Task: estimate the r2SCAN+rVV10 result for the reaction Mo(NtBu)2(NMe2)2 → Mo(NtBu)2(NMe2)* + NMe2* (Mo(NtBu)2(NMe2)2 = bis(tert-butylimido)bis(dimethylamido)molybdenum) on Pt(111) (clean surface) (supercell area of 1.07 nm²) (remark: its electronic state is in doubt; the saddle may be that of another motion).
Answer: dTS(Mo–N) of the bond cleaved in the reaction 3.10 Å and lower bound on the imaginary frequency of the transition state 49 cm-1

Q: What does r2SCAN+rVV10 give for the reaction Mo(NMe2)4 → Mo(NMe2)3* + NMe2* (Mo(NMe2)4 = tetrakis(dimethylamido)molybdenum) on Mo(110) (clean surface) (supercell area of 1.12 nm²) (remark: other bonds change too)?
A: The dTS(Mo–N) of the bond cleaved in the reaction is 2.77 Å and the lower bound on the imaginary frequency of the transition state is 51 cm-1.

Task: estimate the r2SCAN+rVV10 result for the reaction Mo(cht)(CO)3 → Mo(cht)(CO)2* + CO (Mo(cht)(CO)3 = tricarbonyl(cycloheptatriene)molybdenum) on AlN(0001) with 0.75 ML NH2 + 0.25 ML NH3 on the surface Al atoms (supercell area of 1.00 nm²) (remark: the polar slab has an unscreened field).
Answer: dTS(Mo–N) of the bond formed in the reaction 3.01 Å, dTS(Mo–C) of the bond cleaved in the reaction 2.76 Å, lower bound on the imaginary frequency of the transition state 97 cm-1 and zero-point correction to the TS energy referenced to the separated reactants -0.03 eV